DFT results

According to r2SCAN meta-GGA, Zr2ZnGa (space group P4/mmm, #123) has a mean interband ε″ (800–2500 nm) of 33.
According to r2SCAN+rVV10, PtC10N2H8Cl2F2 (space group P-1, #2) has a bulk modulus divided by modulus of rigidity of 2.42, a compressional wave velocity of 2.89 km/s, a transverse elastic wave velocity vt of 1.49 km/s, a vm of 1.67 km/s, a Debye temperature of 221 K and a lower limit of lattice thermal conductivity of 0.64 W m⁻¹ K⁻¹.
According to r2SCAN meta-GGA, TiCrIr2B2 (space group P-62m) has a Js of 0.12 T and a degree of spin polarisation at the Fermi energy of -21 %. Measurements on TiCrIr2B2 (phase not stated) find a saturation moment per atom of 0.0083 μB (2 K, at 5 T).
According to r2SCAN+rVV10, In7Se10 (space group R32, #155) has a bulk modulus divided by modulus of rigidity of 1.63, a compressional wave velocity of 2.74 km/s, a transverse elastic wave velocity vt of 1.59 km/s, a vm of 1.77 km/s, a Debye temperature of 170 K and a lower limit of lattice thermal conductivity of 0.35 W m⁻¹ K⁻¹.
At the r2SCAN+U level, V4O3F9 (space group P1) shows an energy offset ΔE to the next same-spin valence band of 0.03 eV.
According to r2SCAN meta-GGA, YMgRh2 (space group P4/mmm, #123) has an elastic stiffness constant C11 of 179 GPa, an elastic stiffness constant C12 of 81.1 GPa, an elastic stiffness constant C13 of 94.8 GPa, an elastic stiffness constant C33 of 174 GPa, an elastic stiffness constant C44 of 55.1 GPa and an elastic stiffness constant C66 of 63.4 GPa.
According to r2SCAN+rVV10 shifted to the HSE06 gap, ThSe2Cl2 (space group C2/m, #12) has a theoretical optical absorption onset relative to Eg of 0.60 eV, an energy at which direct absorption first reaches 10 per micrometre of 4.11 eV, an α at 589 nm (direct transitions only) of 0.52 per μm and an ideal PCE at 0.5 μm absorber thickness (direct transitions only) of 12.5 %.
According to r2SCAN+U, RbSrUO4 (space group I4mm) has a magnitude of the spin contribution to the uranium magnetic moment in the presence of SOC of 0.80 μB.
According to r2SCAN meta-GGA, BaCu2 (space group I4_1/amd, #141) has an atomic volume of 24.4 Å^3/atom.
According to r2SCAN+rVV10, Th6Si2PTe3 (space group C2/m) has an orbital-resolved DOS at EF for Th 6d (eV⁻¹ per Th atom) of 0.70, an orbital-resolved DOS at EF for Th 5f (eV⁻¹ per Th atom) of 0.30, an orbital-resolved DOS at EF for Si 3p (eV⁻¹ per Si atom) of 0.051, an orbital-resolved DOS at EF for P 3p (eV⁻¹ per P atom) of 0.029, an orbital-resolved DOS at EF for Te 5s (eV⁻¹ per Te atom) of 0.004 and an orbital-resolved DOS at EF for Te 5p (eV⁻¹ per Te atom) of 0.060.
At the r2SCAN+rVV10 level, C4H6AgN3O3S (space group P-1, #2) shows an electron mass 5° off the [1−10] direction of 0.92 m₀, an electron mass 8° off the [110] direction of 2.3 m₀ and an effective mass of electrons at an angle of 6° to the normal of the ab plane of 11 m₀.
According to r2SCAN+U, Ca2Fe2O5 (space group Fmmm, #69) has a me* along a of 3.5 m₀, a conduction-band effective mass along b of 4.9 m₀ and a me* along c of 6.3 m₀.